Calculated properties

Task: estimate the r2SCAN+D3(BJ) result for a 2D slab of Se4 Te1 Zr1 (space group C2/m) (1 ML).
Answer: formation enthalpy -0.68 eV/atom

Q: What does HISS give for Bi2 Li3 Sm1 (space group P-3m1)?
A: The magnetization M is 0.84 μ_B/atom.

Task: estimate the DFT-LDA result for In2 Pd3 Zn1 (space group P4/mmm) (remark: doubtful: it includes the strain energy of another functional's geometry).
Answer: formation enthalpy -0.49 eV/atom

Q: What does HSE06 hybrid DFT give for the Ir1 Ti1 V2(110) surface (space group F-43m) (8.5 Å thick layer)?
A: The work function is 4.68 eV.

Task: estimate the r2SCAN meta-GGA result for the Fe_Zn defect in K1 Li1 O2 Zn1 (space group C2/m) (substituted fraction x = 1/6).
Answer: substitutional energy 0.89 eV

Q: What does r2SCAN+rVV10+SOC give for the Ge_Ga defect (site 3 of 3) in Al3 Ba2 Ga4 Mg1 (space group C222) (substituted fraction x = 1/12) (remark: doubtful: it includes the strain energy of another functional's geometry)?
A: The substitutional energy is -0.28 eV.

Task: estimate the MACE-MPA-0 (machine-learned potential) result for the Hf2 Sc1 Si2(100) surface (space group P4/mbm) (3.5 Å thick layer).
Answer: surface energy σ 2.08 J m-2

Q: What does HSE06 hybrid DFT give for Pt substituting for Pd in PdCuZn2 (space group P4/mmm) (1 in 8)?
A: The density of states within about 0.4 eV of the Fermi energy is 0.279 states/eV per atom.

Q: What does BEEF-vdW give for the In2 Sc1 Y2(100) surface (space group P4/mbm) (11.7 Å thick layer)?
A: The work function is 3.49 eV.

Q: What does HSE06 hybrid DFT give for the Au3 Ni1 Pd2 Sn6(110) surface (space group C2/m) (8.1 Å thick layer) (remark: doubtful: it includes the strain energy of another functional's geometry)?
A: The surface energy σ is 0.93 J m-2.

Q: What does r2SCAN meta-GGA give for the Au_In⁰ defect in Ag1 Au1 In4 (space group P4/mmm) (relative to the pure elements, supercell of 24 atoms) (remark: doubtful)?
A: The ΔEf is 0.37 eV.

Q: What does r2SCAN-L give for the v_Nb⁰ defect in C2 Nb1 Ta1 (space group R3m) (relative to the pure elements, supercell of 28 atoms) (remark: doubtful: it includes the strain energy of another functional's geometry)?
A: The ΔEf is 5.70 eV.